Simulation summary

| Formula | Symmetry | Theory | 300 K electronic band gap with lattice vibrations treated in r²SCAN [eV] |
|---|---|---|---|
| wurtzite GaN | P63mc | the try's gap plus its shift to 300 K, by r2SCAN's harmonic phonons, and in part a learned potential's expansion of a structure that it relaxed and DFT didn't | 2.00 |
| MgSO₄ | Cmcm, orthorhombic | HSE06's gap, shifted by Allen-Heine-Cardona theory (r2SCAN) and a learned potential's expansion (of a structure that only it relaxed) | 6.91 |
| zircon-type ScAsO₄ | - | HSE06's gap, shifted by Allen-Heine-Cardona theory (r2SCAN) and a learned potential's expansion (of a structure that only it relaxed) | 5.20 |